At the DFT (r2SCAN) level, a Ga atom (bonded to 4 O; 3.48 Å from the defect) at interstitial H (charge +1; as a hydroxyl; nearest metals Ga at 2.4 Å, Ga at 2.5 Å, Ga at 2.5 Å, Ga at 2.6 Å and Zn at 2.8 Å) in low-density a-InGaZnO4 model with ρ = 5.24 g·cm⁻³ (remark: not checked against measurements; a learned potential made the glass; without the cell's charged background, about 0.2 eV higher per unit of positive charge; with the core hole its sign may differ) shows an initial-state Ga 1s core-level binding energy shift relative to the Ga average in the defect-free film of 0.10 eV and a Ga 1s binding energy shift without final-state effects, relative to the same atom in the absence of the defect of 0.09 eV.